Simulation summary

1. amorphous InGaZnO4 quenched at 3 K/ps, O atom (bonded to 2 In and 2 Ga at 1.99 to 2.24 Å), quenched sample no. 8, free of defects: HSE06 on r²SCAN geometries (remark: such values missed their lab check; a learned potential made the glass; the sign means little, as η is near 1) ¹⁷O QCC (C_Q) -2.04 MHz
2. amorphous In-Ga-Zn oxide (In:Ga:Zn = 2:1:1), O atom (bonded to 3 In and 1 Ga; 3.80 Å from the defect) at an O vacancy holding one H (charge +1; as H on metal; the missing O was bonded to 3 In and 1 Zn; nearest metals In at 1.9 Å, In at 2.2 Å, In at 2.3 Å, Ga at 3.5 Å and Zn at 3.5 Å): r²SCAN (remark: such values missed their lab check; a learned potential made the glass; includes a lasting rearrangement of the glass) ¹⁷O QCC (C_Q) -1.28 MHz, quadrupolar asymmetry parameter ηQ 0.80
3. a-In-Ga-O (cation ratio In:Ga = 3:1), O atom (bonded to 4 In; 3.75 Å from the defect) at an O vacancy holding two H (charge 0; as two H on metals; the missing O was bonded to 1 In and 2 Ga; nearest metals Ga at 1.8 Å, In at 2.2 Å, Ga at 2.5 Å, Ga at 2.9 Å and Ga at 3.5 Å): HSE06 on r²SCAN geometries (remark: such values missed their lab check; a learned potential made the glass) ¹⁷O QCC (C_Q) 3.84 MHz
4. amorphous In-Ga-Zn oxide (In:Ga:Zn = 4:1:1), O atom (bonded to 3 In and 1 Zn at 1.97 to 2.33 Å), defect-free, quenched sample 1: HSE06 on r²SCAN geometries (remark: such values missed their lab check; a learned potential made the glass) ¹⁷O QCC (C_Q) -3.62 MHz
5. a-In-Zn-O (cation ratio In:Zn = 1:3), O atom (bonded to 4 Zn; 3.73 Å from the defect) at interstitial H (charge -1; as a hydroxyl; nearest metals Zn at 2.3 Å, Zn at 2.5 Å, Zn at 2.6 Å, In at 2.7 Å and Zn at 3.0 Å): LAK on r²SCAN geometries (remark: such values missed their lab check; a learned potential made the glass; it may ionize in a larger cell; metals trap two of the electrons, and in HSE06 such forms are almost never as stable as charge +1) ¹⁷O QCC (C_Q) -1.65 MHz
6. amorphous In-Ga-Zn-O (In:Ga:Zn = 1:3:2), O atom (bonded to 2 In and 1 Ga; 2.78 Å from the defect) at interstitial H (charge +1; as a hydroxyl; nearest metals Ga at 2.4 Å, Ga at 2.5 Å, Ga at 2.5 Å, Ga at 2.7 Å and In at 3.2 Å): r²SCAN (remark: such values missed their lab check; a learned potential made the glass) ¹⁷O QCC (C_Q) 4.03 MHz, quadrupolar asymmetry parameter ηQ 0.21
7. amorphous In-Ga-Zn-O (In:Ga:Zn = 4:2:3), O atom (bonded to 1 In, 1 Ga and 1 Zn; to 1 In, 2 Ga and 1 Zn without the defect; 2.45 Å from the defect) at an O vacancy holding one H (charge +1; as H on metal; the missing O was bonded to 1 In, 1 Ga and 1 Zn; nearest metals Ga at 2.0 Å, Zn at 2.0 Å, In at 2.2 Å, In at 3.2 Å and In at 3.3 Å): r²SCAN (remark: such values missed their lab check; a learned potential made the glass; includes a lasting rearrangement of the glass) ¹⁷O QCC (C_Q) 4.80 MHz, quadrupolar asymmetry parameter ηQ 0.27
8. amorphous In-Ga-Zn oxide (In:Ga:Zn = 3:1:2), O atom (bonded to 2 In, 1 Ga and 1 Zn; 3.60 Å from the defect) at an O vacancy (charge 0; the missing O was bonded to 1 In, 1 Ga and 2 Zn; nearest metals Ga at 1.8 Å, Zn at 1.9 Å, Zn at 2.4 Å, In at 2.5 Å and In at 3.4 Å): HSE06 on r²SCAN geometries (remark: such values missed their lab check; a learned potential made the glass) ¹⁷O QCC (C_Q) 1.02 MHz